Calculated properties

Within DFT-r2SCAN, LiFe6Ga4 in R-3m is found to have a D(E) averaged from about 0.4 eV below to about 0.4 eV above EF of 0.502 states/eV per atom, an electron spin polarization in an energy window around EF of -33.73 % and a maximum local spin moment of 2.408 μB.
Within optB88-vdW, Sn3Te8W in P-6m2 is found to have a D(E) averaged from about 0.4 eV below to about 0.4 eV above EF of 0.586 states/eV per atom.
Within DFT-PBE, C5GePb6 in Pmm2 is found to have a D(E) averaged from about 0.4 eV below to about 0.4 eV above EF of 0.103 states/eV per atom.
B6CoFe5 in Amm2 ((100) plane strained biaxially by +1.2%) was studied in DFT-PBE, where its D(E) averaged from about 0.4 eV below to about 0.4 eV above EF equals 0.740 states/eV per atom, its electron spin polarization in an energy window around EF equals -41.41 %, its maximum local spin moment equals 1.549 μB and its mean in-plane stress (negative in compression) equals 3.879 GPa.
Al3N2P in P3m1 (on the lattice of Ga3N2P) was studied in optB86b-vdW, where its D(E) averaged from about 0.4 eV below to about 0.4 eV above EF equals 0.059 states/eV per atom.
Within DFT-PBEsol, TaC in P63mc is found to have a D(E) averaged from about 0.4 eV below to about 0.4 eV above EF of 0.420 states/eV per atom.
Co9NbTaTi in Amm2 (-4.5% strain applied along the [001] axis) was studied in DFT-r2SCAN (remark: doubtful: the average over energy may be far from the value at the Fermi level itself, and can even change the other way), where its D(E) averaged from about 0.4 eV below to about 0.4 eV above EF equals 0.936 states/eV per atom.
Mn5CuSe6 in R-3 was studied in RPBE (remark: not the ground state), where its D(E) averaged from about 0.4 eV below to about 0.4 eV above EF equals 0.602 states/eV per atom, its electron spin polarization in an energy window around EF equals 16.40 % and its maximum local spin moment equals 3.990 μB.
Within revPBE, GaTaC2 in P3m1 is found to have a D(E) averaged from about 0.4 eV below to about 0.4 eV above EF of 0.279 states/eV per atom.
Within DFT-r2SCAN, NbS8Ta2V in Pmmm is found to have a D(E) averaged from about 0.4 eV below to about 0.4 eV above EF of 0.431 states/eV per atom, an electron spin polarization in an energy window around EF of 28.08 % and a maximum local spin moment of 1.587 μB.
N7V6W in R-3 was studied in MS2, where its D(E) averaged from about 0.4 eV below to about 0.4 eV above EF equals 0.653 states/eV per atom.
Mo2S7SeSn2 in P3m1 (+0.5% strain applied along the [11-20] axis) was studied in DFT (LDA), where its D(E) averaged from about 0.4 eV below to about 0.4 eV above EF equals 0.196 states/eV per atom, its ΔE vs. the undeformed cell equals 0.191 meV atom⁻¹ and its applied uniaxial stress (σ > 0 for tension) equals 0.737 GPa.
Hf5Nb2N7 in C2/m (on the lattice of Ti5Nb2N7) was studied in DFT-r2SCAN, where its D(E) averaged from about 0.4 eV below to about 0.4 eV above EF equals 0.232 states/eV per atom.
Within PBE+SOC, GeSn in Cm is found to have a D(E) averaged from about 0.4 eV below to about 0.4 eV above EF of 0.131 states/eV per atom.
Within DFT-PBEsol, HfN2Ti in P4/mmm (applied [110]–[001] shear of +1.5%) is found to have a D(E) averaged from about 0.4 eV below to about 0.4 eV above EF of 0.375 states/eV per atom.
Within AM05, ThCr2Si2-type Co2LaP2 (spin polarization neglected) is found to have a D(E) averaged from about 0.4 eV below to about 0.4 eV above EF of 0.798 states/eV per atom and a total energy with respect to the ferromagnetically initialised solution of 1.59 meV per Co atom.
Within DFT-PBEsol, C4Pb3Si5 in P3m1 (in the Sn3Si5C4 lattice) is found to have a D(E) averaged from about 0.4 eV below to about 0.4 eV above EF of 0.203 states/eV per atom.
Within DFT (LDA), HfN6Nb5 in C2/m (-2.4% strain applied along the [100] axis) is found to have a D(E) averaged from about 0.4 eV below to about 0.4 eV above EF of 0.351 states/eV per atom, a ΔE vs. the undeformed cell of 6.672 meV atom⁻¹ and an applied uniaxial stress (σ > 0 for tension) of -7.574 GPa.
Within DFT-r2SCAN, Al12Nb3Sc in P4mm is found to have a D(E) averaged from about 0.4 eV below to about 0.4 eV above EF of 0.305 states/eV per atom.
Within DFT (LDA), Sb3B5N8 in P3m1 (on the lattice of Al3B5N8) is found to have a D(E) averaged from about 0.4 eV below to about 0.4 eV above EF of 0.146 states/eV per atom.
FeNiO2 in C2/m (-2.25% strain applied along the [010] axis) was studied in DFT-PBEsol (remark: doubtful), where its D(E) averaged from about 0.4 eV below to about 0.4 eV above EF equals 0.699 states/eV per atom.
Au3Co3O8 in R32 was studied in DFT-PBEsol, where its D(E) averaged from about 0.4 eV below to about 0.4 eV above EF equals 0.729 states/eV per atom, its electron spin polarization in an energy window around EF equals -69.02 % and its maximum local spin moment equals 1.240 μB.
Within DFT-PBEsol, YSc5N6 in P-3m1 is found to have a D(E) averaged from about 0.4 eV below to about 0.4 eV above EF of 0.042 states/eV per atom.
AgCr2Te4 in Fd-3m was studied in vdW-DF-cx, where its D(E) averaged from about 0.4 eV below to about 0.4 eV above EF equals 0.323 states/eV per atom, its electron spin polarization in an energy window around EF equals 37.59 % and its maximum local spin moment equals 2.909 μB.
Within DFT-PBEsol, Ti4Nb4C5 in Cm (+3.6% biaxial strain in the (001) plane) is found to have a D(E) averaged from about 0.4 eV below to about 0.4 eV above EF of 0.485 states/eV per atom, a ΔE vs. the undeformed cell of 34.81 meV atom⁻¹ and a mean in-plane stress (negative in compression) of 11.95 GPa.
Within DFT-PBE, CNNbTa in P-6 (-1% strain applied along the [0001] axis) is found to have a D(E) averaged from about 0.4 eV below to about 0.4 eV above EF of 0.380 states/eV per atom, a ΔE vs. the undeformed cell of 2.020 meV atom⁻¹ and an applied uniaxial stress (σ > 0 for tension) of -5.366 GPa.
Within AM05, CNTi2 in Pmmm (atomic ordering with P4/mmm symmetry) is found to have a D(E) averaged from about 0.4 eV below to about 0.4 eV above EF of 0.306 states/eV per atom.
Within DFT-PBEsol, Al10NbW in R-3 (+1% strain applied along the [0001] axis) is found to have a D(E) averaged from about 0.4 eV below to about 0.4 eV above EF of 0.227 states/eV per atom, a ΔE vs. the undeformed cell of 1.193 meV atom⁻¹ and an applied uniaxial stress (σ > 0 for tension) of 2.432 GPa.
Within DFT (LDA), Ge3Si5C4 in Pm is found to have a D(E) averaged from about 0.4 eV below to about 0.4 eV above EF of 0.172 states/eV per atom.
CNNb2 in P4/mmm was studied in DFT-PBE, where its D(E) averaged from about 0.4 eV below to about 0.4 eV above EF equals 0.430 states/eV per atom.
Within DFT-PBE, B3C3MoNb5 in P3m1 is found to have a D(E) averaged from about 0.4 eV below to about 0.4 eV above EF of 0.439 states/eV per atom.
Within r2SCAN+rVV10, CdGeO3Zn in P4mm is found to have a D(E) averaged from about 0.4 eV below to about 0.4 eV above EF of 0.121 states/eV per atom.